Simulation summary

two-step (AB) thermal ALD of Mo on single-crystal Mo(110), A = Mo(C6H6)(CO)3, B = H2O, doses: 10 Pa for 2 s then 100 Pa for 10 s, with 5 s purges by a mean-field microkinetic model on rev-vdW-DF2 (worse than guessing on published processes) (remark: this model missed its lab check; the model has no sink for the precursor's carbon, so any that stays limits growth; saturation is unsure, as dense layers rebuild the surface; unlimited, CVD-like growth from an endless supply of gas, with solid C favoured; the precursor alone deposits more if its residues can form a compound) => net growth per cycle of molybdenum at a deposition temperature of 400 °C 40 atoms/nm²
thermal ALD of MoSi2 with MoBr4 precursor followed by Si3H8 co-reactant on MoSi2(10-11) (hexagonal phase, Si termination), doses: 10 Pa for 2 s then 100 Pa for 10 s, with 5 s purges by a mean-field microkinetic model on rev-vdW-DF2 (worse than guessing on published processes) (remark: this model missed its lab check; growth from the precursor alone may be false; some by-products' volatility is assumed; saturation is unsure, as dense layers rebuild the surface; self-limited growth; the amount may depend on the film's assumed reach) => net growth per cycle of molybdenum at a deposition temperature of 200 °C 6.5 atoms/nm², net growth per cycle of silicon at a deposition temperature of 200 °C 13 atoms/nm², net growth per cycle of molybdenum at a deposition temperature of 300 °C 14 atoms/nm², net growth per cycle of silicon at a deposition temperature of 300 °C 29 atoms/nm², net growth per cycle of molybdenum at a deposition temperature of 400 °C 17 atoms/nm², net growth per cycle of silicon at a deposition temperature of 400 °C 34 atoms/nm²
Mo5Si3-on-Mo5Si3(110) thermal ALD (Si termination, Mo(N(CH3)2)4 first, SiH2Cl2 second), doses: 10 Pa for 2 s then 100 Pa for 10 s, with 5 s purges by a mean-field microkinetic model on r2SCAN+rVV10//rev-vdW-DF2 (worse than guessing on published processes) (remark: this model missed its lab check; growth from the precursor alone may be false; the model has no sink for the precursor's carbon, so any that stays limits growth; some by-products' volatility is assumed; no growth of Mo5Si3, with solid C favoured; that may be false, as this functional puts deposition too far uphill; the precursor alone deposits more if its residues can form a compound; not yet steady) => net growth per cycle of molybdenum at a deposition temperature of 300 °C 0.12 atoms/nm², net growth per cycle of silicon at a deposition temperature of 300 °C 0.24 atoms/nm²